DFT results

compound, space group, system, method, remark, result, lab value
Ni6SnSb, "Pmm2, orthorhombic", -, r²SCAN, -, bulk modulus B0 192 GPa, -
fergusonite LuNbO4, C2/c, -, DD-RSH-CAM with spin-orbit coupling, -, "theoretical DD-RSH-CAM direct–fundamental gap difference Eg,dir − Eg 0.11 eV", -
sulvanite-type copper vanadium telluride, "P-43m, cubic", "(100) surface plane, against: TiO2", "HSE06, as a correction to r2SCAN+rVV10", -, HSE06 ionization potential 4.61 eV; HSE06 electron affinity 3.51 eV, -
NaAlGeO4, "I-4, tetragonal", (101) surface plane, r²SCAN, perhaps lowered by a distortion, E_surf 1.39 J/m^2, -
KGdRu3Si2As, P4/nmm, -, r²SCAN, -, density ρ 6.01 g/cm^3; formation energy with respect to competing phases 18 meV/atom; cohesive energy Ec 5.26 eV atom⁻¹; density of states at the Fermi energy 0.40 per eV per atom, -
Ag5Fe4Ga3Se12, "P1, triclinic", -, r²SCAN, -, maximum local magnetic moment 3.55 μB; magnetization 0.00 T; energy of the lowest non-ferromagnetic order relative to the ferromagnetic state -172 meV per magnetic atom, -
CeGe7O16, P1, -, r²SCAN, -, modulus of rigidity 17 GPa; elastic modulus (E) 39 GPa, -
Mg3VS4, "R-3m, rhombohedral", -, r2SCAN+rVV10, -, formation energy from the elements -1.60 eV atom⁻¹, -
moissanite-6H (silicon carbide), -, (10-12) surface plane, r2SCAN+rVV10, may be polar, E_surf 3.83 J/m^2, SiC (phase not stated): mean surface energy = 2.8 J/m² (ceramic)
Mn2W3N5, P-6m2, -, r²SCAN, -, density ρ 11.96 g/cm^3; formation energy with respect to competing phases 66 meV/atom; cohesive energy Ec 5.96 eV atom⁻¹; density of states at the Fermi energy 0.17 per eV per atom, -
LiCoAl2, "P4/mmm, tetragonal", -, r²SCAN, -, net magnetic moment μ 0.00 μB per atom, -
Ca7SnGe8F48, "R3, rhombohedral", -, r²SCAN, -, EST(h⁺) 1.87 eV; depth of the hole polaron level 3.71 eV, -